Crystal & Space group & System & Functional & Remark & E_surf [J/m2] \\
\hline
CaMg5Cu2 & Immm & (010) surface, 12.3 Å film & PET-MAD-S 1.6 (machine-learned potential) & - & 0.78 \\
Nb2Ni2GeSi & Pmc21 & (110) surface, 9.8 Å film & DFT-PBEsol & - & 2.85 \\
Yb2OS2 & P2_1/c, #14 & (010) face, d_slab = 6.7 Å & DFT-HSE06 & doubtful: it includes the strain energy of another functional's geometry & 1.15 \\
Au6Cu7 & R-3m & (10-11) surface, 12.6 Å film & EAM (force field) & - & 1.43 \\
Ba5SnS6 (barium tin sulfide) & C2/m, #12 & (010) face, d_slab = 19.9 Å & DFT-PBEsol & - & 0.62 \\
Fe3PtNi3 & I4mm & (100) surface, 3.8 Å film & DFT-r2SCAN & doubtful: the cell's symmetry or starting geometry may have kept it from a lower structure & 2.25 \\
Hf3Zr2CN4 & I4mm, #107 & (110) face, d_slab = 4.5 Å & DFT-PBEsol & - & 1.78 \\
NbW2Si6 (niobium tungsten silicide) & I4/mmm, #139 & (110) face, d_slab = 4.5 Å & PET-OMat-S (machine-learned potential) & - & 1.94 \\
Fe5Pt4Pd & P4/mmm & (110) surface, 7.6 Å film & PET-OMat-S (machine-learned potential) & - & 2.12 \\
Tl2S2Te & Cmc2_1, #36 & (110) face, d_slab = 17.8 Å & DFT-PBEsol & - & 0.25 \\
manganese disilicide (MnSi2) & I4/mmm, #139 & (001) face, d_slab = 11.0 Å & DFT-PBEsol & - & 2.27 \\
GeO2 & Pnma & (100) surface, 7.2 Å film & MACE-MPA-0+D3(BJ) (machine-learned potential) & - & 1.40 \\
InGa2Sn intermetallic & P4/nmm, #129 & (101) face, d_slab = 4.1 Å & DFT-HSE06 & doubtful: it includes the strain energy of another functional's geometry & 0.35 \\
Zr4Al intermetallic & I4/m, #87 & (110) face, d_slab = 9.9 Å & DFT-PBEsol & - & 2.08 \\
ordered Hg0.5Zn0.5Te & Pmn2_1, #31 & (100) face, d_slab = 4.4 Å & PET-OMat-S (machine-learned potential) & - & 0.12 \\
CaAs2 & Pnma & (010) surface, 5.7 Å film & DFT-PBEsol & - & 0.85 \\
CoPtNi3Al3 intermetallic & P4mm, #99 & (110) face, d_slab = 4.0 Å & r2SCAN+rVV10 & doubtful: it includes the strain energy of another functional's geometry & 2.24 \\
Mg5Hf3 & P4/mmm & (110) surface, 11.0 Å film & DFT-r2SCAN & - & 1.25 \\
V8N (vanadium nitride) & P4_2/mnm, #136 & (100) face, d_slab = 12.9 Å & HISS & doubtful: it includes the strain energy of another functional's geometry & 3.14 \\
TaAuAg intermetallic & P4/nmm, #129 & (110) face, d_slab = 4.0 Å & DFT-r2SCAN & - & 1.64 \\
Ca3Mg2Ga4 intermetallic & C2/m, #12 & (010) face, d_slab = 9.0 Å & BEEF-vdW & doubtful: it includes the strain energy of another functional's geometry & 0.78 \\
ordered SrMg0.5Zn0.5Bi2 & I-4m2, #119 & (100) face, d_slab = 11.4 Å & DFT-PBEsol & - & 0.66 \\
Hf5Ru4Ni intermetallic & P4/mmm, #123 & (101) face, d_slab = 12.5 Å & GAM & doubtful: it includes the strain energy of another functional's geometry & 3.24 \\
Sc4ZrZn & P4/mmm & (110) surface, 9.1 Å film & DFT-r2SCAN & - & 1.28 \\